Computed values

Q: What does GGA-PBEsol give for monoclinic SrCa<sub>2</sub>Cu<sub>3</sub>O<sub>6</sub> in C2/m?
A: The aggregate compressional wave velocity V<sub>P</sub> is 6.528 km s⁻¹, the transverse acoustic velocity v<sub>T</sub> in polycrystalline form is 3.674 km s⁻¹ and the Debye temperature (elastic) is 531.8 K.

Task: estimate the HLE17 result for a two-dimensional structure of rhombohedral PbAt<sub>2</sub> in R-3m (2 layers).
Answer: electron affinity (EA) 4.57 eV

Task: estimate the HISS result for rhombohedral Cu<sub>6</sub>Zn in R-3.
Answer: density of states N(E) averaged over approximately E<sub>F</sub> ± 0.4 eV 0.218 states/eV per atom

Task: estimate the HSE result for neutral Pb<sub>Zn</sub> in orthorhombic Rb<sub>4</sub>Zn<sub>2</sub>PbSn in Amm2 (32-atom cell) (remark: doubtful).
Answer: calculated maximum gap around the Fermi energy 0.369 eV, calculated HOMO-LUMO gap 0.369 eV and total magnetic moment per cell 2 Bohr magnetons

Q: What does HSE give for the (110) surface plane of IrAgCs₂Cl₆ in Fm3̄m (film thickness 10.7 Å)?
A: The ionization potential is 6.36 eV.

Task: estimate the r²SCAN result for tetragonal Ca<sub>2</sub>Pt<sub>7</sub>GaSi<sub>3</sub> in I-4m2.
Answer: density of states N(E) averaged over approximately E<sub>F</sub> ± 0.4 eV 0.266 states/eV per atom

Q: What does HSE give for tetragonal CeIr<sub>2</sub>Sn<sub>2</sub> in P4/nmm?
A: The density of states N(E) averaged over approximately E<sub>F</sub> ± 0.2 eV is 0.420 states/eV per atom, the spin polarisation near the Fermi level is -1.25 % and the maximum spin magnetic moment on a single atom is 1.005 Bohr magnetons.

Task: estimate the PET-OMAD-S+D3(BJ) (machine-learned potential) result for InGa3TeSe2S in Pm.
Answer: mean atomic volume 24.9 Å^3/atom

Task: estimate the BEEF-vdW result for a (001)-oriented monoclinic MgFeF<sub>4</sub> surface in C2/c (3.6 Å film).
Answer: total magnetic moment per atom 0.67 μ_B/atom

Task: estimate the mTASK result for Ba<sub>K</sub> (site 1 of 2) in rhombohedral K<sub>2</sub>ScTlI<sub>6</sub> in R3 (1 in 8).
Answer: total magnetic moment per cell 1 Bohr magnetons and maximum spin magnetic moment on a single atom 0.304 Bohr magnetons

Q: What does r²SCAN give for AgCu4Al3 in P3m1?
A: The density of states N(E) averaged over approximately E<sub>F</sub> ± 0.4 eV is 0.275 states/eV per atom.

Task: estimate the r²SCAN result for N<sub>C</sub> in hexagonal HfZrCS in P-6m2 (1 in 8).
Answer: substitution energy E<sub>sub</sub> -0.98 eV

Q: What does r²SCAN give for a neutral Sr vacancy (site 1 of 2) in Sr2RuGa in R3m (28-atom cell, from the pure elements)?
A: The defect formation enthalpy ΔH<sub>f</sub> is 2.21 eV.

Q: What does DFT-LDA give for neutral In<sub>Ga</sub> (site 2 of 3) in trigonal In<sub>3</sub>Ga<sub>3</sub>Se<sub>5</sub>Te in P3m1 (48-atom cell)?
A: The calculated HOMO-LUMO gap is 0.188 eV.

Q: What does HSE give for Zn<sub>Al</sub> in trigonal YPt<sub>2</sub>Al<sub>3</sub> in P-3m1 (1 in 27) (remark: doubtful: it includes the strain energy of another functional's geometry)?
A: The substitution energy E<sub>sub</sub> is 0.53 eV.

Task: estimate the r²SCAN result for the (100) surface of Ta2Co2Al in P4/mbm (10.2 Å film).
Answer: surface energy γ 2.83 J m-2

Task: estimate the r²SCAN result for a neutral Zn vacancy in Sr2ZnO3 in Immm (30-atom cell).
Answer: total magnetic moment per cell 2 Bohr magnetons and maximum spin magnetic moment on a single atom 0.198 Bohr magnetons

Task: estimate the r²SCAN+D3(BJ) result for the (100) surface of K2NiF4-type Ca2SiO4 in I4/mmm (7.1 Å film).
Answer: calculated band gap 3.12 eV

Q: What does GGA-PBEsol give for Ge<sub>N</sub> (site 3 of 4) in triclinic In<sub>3</sub>N<sub>2</sub>P in P1 (1 in 8)?
A: The substitution energy E<sub>sub</sub> is 0.77 eV.

Task: estimate the PBEsol+DMFT result for orthorhombic ordered CaPdAs<sub>0.25</sub>P<sub>0.75</sub> in Fmm2.
Answer: max. long-lived d moment (PM state) 0.022 Bohr magnetons, largest instantaneous d-electron local moment 0.682 Bohr magnetons and QP mass enhancement 1.014

Task: estimate the HSE result for neutral Ba<sub>i</sub> in tetragonal Ba<sub>2</sub>CaAu<sub>3</sub>Sn<sub>4</sub> in P-4m2 (30-atom cell).
Answer: density of states N(E) averaged over approximately E<sub>F</sub> ± 0.4 eV 0.337 states/eV per atom

Q: What does r²SCAN give for rhombohedral Zr<sub>6</sub>AlO in R-3?
A: The density of states N(E) averaged over approximately E<sub>F</sub> ± 0.2 eV is 0.810 states/eV per atom.

Task: estimate the GGA-PBEsol result for a (010)-oriented orthorhombic Al<sub>3</sub>PAs<sub>2</sub> surface in Imm2 (11.9 Å film).
Answer: calculated lowest direct bandgap 1.452 eV

Task: estimate the BEEF-vdW result for Co substituting for Ni (10-fold site) in PtPd3Ni4Si8 in Pm (1 in 8) (remark: doubtful: it includes the strain energy of another functional's geometry).
Answer: substitution energy E<sub>sub</sub> -0.25 eV

Task: estimate the HISS result for a (10-10)-oriented hexagonal FeCoSi surface in P-62m (15.2 Å film).
Answer: total magnetic moment per atom 1.30 μ_B/atom

Q: What does r²SCAN+SOC give for neutral V<sub>La</sub> in monoclinic LaZrTaN<sub>3</sub> in P2<sub>1</sub>/m (24-atom cell)?
A: The density of states N(E) averaged over approximately E<sub>F</sub> ± 0.4 eV is 0.325 states/eV per atom.

Task: estimate the GGA-PBEsol result for a (010)-oriented orthorhombic MgZr<sub>3</sub>Pt<sub>2</sub>PdIn<sub>2</sub> surface in Amm2 (13.1 Å film).
Answer: WF 4.15 eV

Q: What does PBEsol+SOC give for tetragonal Pt<sub>3</sub>Ni<sub>2</sub>Au in P4/mmm?
A: The total magnetic moment per atom is 0.28 μ_B/atom.

Q: What does r²SCAN give for a (001)-oriented monoclinic Ni<sub>2</sub>AuCu<sub>8</sub> surface in C2/m (5.5 Å film)?
A: The WF is 4.48 eV.

Task: estimate the PBEsol+DMFT result for Co substituting for Pt (site 3 of 4) in WPt9In2 in P4/mmm (1 in 18).
Answer: max. long-lived d moment (PM state) 1.411 Bohr magnetons and largest instantaneous d-electron local moment 1.770 Bohr magnetons

Task: estimate the r²SCAN result for the (001) surface of Hf4S in P2/c (8.6 Å film).
Answer: density of states N(E) averaged over approximately E<sub>F</sub> ± 0.2 eV 1.132 states/eV per atom

Q: What does r²SCAN give for the (10-10) surface of YAuSi in P-62m (12.0 Å film)?
A: The WF is 2.87 eV.